Simulation summary

We ran HSE06 hybrid DFT on the (101) surface of Cu2GaBSe4 (space group I-4) (ending in Cu over Se and Cu, from the bulk band edges) and found that its CBM depth below vacuum is 3.26 eV.
When chlorine replacing oxygen in Bi₂O₂(SO₄) (space group C2/c) (8f position, fractional coordinates 0.25, 0.47, 0.62, synthesis conditions most favouring the defect) is calculated with r²SCAN with HSE06 band edges, the energy of defect formation with the Fermi level at the gap centre is 1.50 eV.
We ran r²SCAN with HSE06 band edges on interstitial molybdenum in diamond cubic Si and found that its trap level E_t − E_v (0/+1) is 0.42 eV and its donor ionization energy (0/+1) is 0.73 eV. Measurements on Si (Fd-3m) find a defect level above the valence band of 0.28 eV (for Mo, donor, interstitial) and a defect level above the valence band of 0.28 eV (for Mo, donor, interstitial, activation energy).
We ran r²SCAN+rVV10 with HSE06 band edges on nitrogen replacing sulfur in strontium tin sulfide (Sr₂SnS₄) (space group Ama2) (on the 4b lattice site at 0.25, 0.07, 0.81) and found that its number of unpaired electrons (q = +2) is 1, its number of unpaired electrons (q = +1) is 0.00, its number of unpaired electrons (q = 0) is 1 and its number of unpaired electrons (q = -1) is 0.00.
When arsenic replacing phosphorus in Ca₃Si₈P₁₄ (space group P2₁/c) (Wyckoff site 4e at 0.41, 0.1, 0.29, growth conditions giving the lowest defect formation energy) is calculated with r²SCAN with HSE06 band edges, the formation energy (charge 0, Fermi level at VBM) is -0.08 eV.
We ran r2SCAN meta-GGA on a (0001) slab of ordered ScTe₀.₅S₀.₅ (space group R3m) (outermost layer half a layer of Te, subsurface Sc) and found that its mean specific surface energy is 0.98 J m-2 and its directionally averaged mean tensile surface stress f is 0.5 N/m.
When a (011) slab of monoclinic LaPO₄ (outermost layer O, subsurface O and La) is calculated with r2SCAN meta-GGA, the surface relaxation Δz of the outer O atoms (relative to the slab center, outward positive) is -0.01 Å.
We ran r²SCAN+rVV10 on a (112̄0) slab of CuPt-type In₀.₅Ga₀.₅As (outermost layer InGaAs₂, subsurface InGaAs₂) and found that its half the trace of the surface stress tensor (tensile positive) is 0.8 N/m.
When a random solid solution of BaAgBi₁₋ₓPₓ (x = 0.5) (space group P6₃/mmc) is calculated with HSE06 hybrid DFT, the separation between the VBM and the conduction-band M valley is 0.58 eV.
We ran r²SCAN+rVV10 with HSE06 band edges on aluminum replacing zinc in zinc indium selenide (Zn₃In₂Se₆) (space group R3) (under the most favorable growth conditions for the defect) and found that its energy of defect formation with the Fermi level at the gap centre is -0.16 eV.
We ran HSE06 hybrid DFT on an oxygen interstitial in lithium tantalum oxide (Li₇TaO₆) (space group R3) (remark: further charges may be stable) and found that its trap level E_t − E_v (0/+2) is 0.95 eV, its trap depth E_c − E_t (0/+2) is 5.15 eV, its trap level E_t − E_v (−2/0) is 3.29 eV and its trap depth E_c − E_t (−2/0) is 2.80 eV.
When interstitial hydrogen in ordered CdGe₀.₅Si₀.₅P₂ (space group I4̄) (under the most favorable growth conditions for the defect) is calculated with r²SCAN with HSE06 band edges, the formation energy (charge +1, Fermi level at VBM) is 0.54 eV and the formation energy (charge -1, Fermi level at VBM) is 3.19 eV.
When tin replacing indium in stannite-type CuZn₂InSe₄ is calculated with r²SCAN with HSE06 band edges, the number of unpaired electrons (q = +1) is 0.00 and the number of unpaired electrons (q = 0) is 1.
We ran r2SCAN meta-GGA on the (100) surface of La2W2O9 (space group P-1) (ending in O over La) and found that its half the trace of the surface stress tensor (tensile positive) is 1.2 N/m.
We ran HSE06 hybrid DFT on uranium zirconium selenide (UZr₂Se₆) (space group P3̄1m) and found that its calculated bandgap in the monolayer limit is 1.80 eV.
We ran r²SCAN with HSE06 band edges on aluminum replacing silicon in La₄Si₂O₇Se₃ (space group I4₁/amd) (under the most favorable growth conditions for the defect) (remark: further charges may be stable) and found that its formation energy (charge -1, Fermi level at VBM) is 1.49 eV.